Simulation summary

r2SCAN gives neutral Va_Zn (next to 4 Pd and 4 Zn) in TiPdZn2 (space group No. 216) (supercell size: 32 atoms) an average outward displacement of the defect's nearest neighbors of -0.110 angstrom and a maximum atomic displacement in the host lattice of 0.115 angstrom.
r2SCAN gives neutral Cu_Zn in Cu2ZnO4 (space group No. 15) (supercell size: 28 atoms) an average outward displacement of the defect's nearest neighbors of -0.069 angstrom and a maximum atomic displacement in the host lattice of 0.163 angstrom.
rVV10 gives neutral Se_I (3-fold site) in Sb2SSeI2 (space group No. 6) (supercell size: 24 atoms) an average outward displacement of the defect's nearest neighbors of -0.222 angstrom and a maximum atomic displacement in the host lattice of 0.274 angstrom.
r2SCAN gives neutral In_Ga (site 1 of 3) in ordered In0.4Ga0.6P0.8As0.2 (space group No. 8) (supercell size: 30 atoms) an average outward displacement of the defect's nearest neighbors of 0.137 angstrom and a maximum atomic displacement in the host lattice of 0.140 angstrom.
r²SCAN+D3(BJ) gives neutral S_Se (site 3 of 3) in W3VS5Se3 (space group No. 156) (supercell size: 36 atoms) an average outward displacement of the defect's nearest neighbors of -0.033 angstrom and a maximum atomic displacement in the host lattice of 0.036 angstrom.
r2SCAN predicts that neutral Va_Nb (site 5 of 5) in Nb12Al3Sn (space group No. 47) (supercell size: 32 atoms) has an average outward displacement of the defect's nearest neighbors of 0.015 angstrom and a maximum atomic displacement in the host lattice of 0.222 angstrom.
r2SCAN predicts that neutral As_Ga in CuAu-ordered GaAs0.5Sb0.5 (supercell size: 32 atoms) has an average outward displacement of the defect's nearest neighbors of 0.113 angstrom and a maximum atomic displacement in the host lattice of 0.242 angstrom.
r2SCAN gives neutral Va_W in W2Mo13 (space group No. 2) (supercell size: 30 atoms) an average outward displacement of the defect's nearest neighbors of -0.009 angstrom and a maximum atomic displacement in the host lattice of 0.036 angstrom.
r2SCAN gives neutral Va_Ga (site 6 of 6) in Ga6PAs2Sb3 (space group No. 1) (supercell size: 24 atoms) an average outward displacement of the defect's nearest neighbors of -0.205 angstrom and a maximum atomic displacement in the host lattice of 0.510 angstrom.
r2SCAN predicts that neutral Va_Sc in Sc2MnAgC (space group No. 123) (supercell size: 30 atoms) (remark: not the ground state) has an average outward displacement of the defect's nearest neighbors of 0.052 angstrom and a maximum atomic displacement in the host lattice of 0.163 angstrom.
r²SCAN+rVV10 gives neutral S_W (site 2 of 3) in ordered W0.75Mo0.25S0.5Te1.5 (space group No. 25) (supercell size: 48 atoms) an average outward displacement of the defect's nearest neighbors of 0.138 angstrom and a maximum atomic displacement in the host lattice of 0.204 angstrom.
r2SCAN predicts that neutral Si_Sn (next to 3 Ge and 1 Si) in SnGeSi4 (space group No. 156) (supercell size: 36 atoms) has an average outward displacement of the defect's nearest neighbors of -0.178 angstrom and a maximum atomic displacement in the host lattice of 0.195 angstrom.